We ran DFT-r2SCAN on KB2SbO6 in R-3 and found that its cell length a is 4.886 Å, its unit-cell edge length c is 18.23 Å, its ρ is 3.679 g/cm^3 and its mean NN distance is 1.570 Å. When Ti3Au in I4/mmm is calculated with TPSS (remark: doubtful), the mean magnitude of the group velocity on the Fermi surface is 1.785 10⁵ m/s. We ran r2SCAN+rVV10 on SnAsS3 in R-3 and found that its conduction-band effective mass is 0.48 m_e. We ran DFT-PBEsol on ZnPt2In in Pmm2 and found that its volume per atom is 15.8 Å³ per atom.